Al5P4Sb [#160], +1.5% uniaxial deformation along [0001] by GFN1-xTB (tight binding) => strain energy E_s 1.839 meV per atom, uniaxial stress (tension positive) 1.752 GPa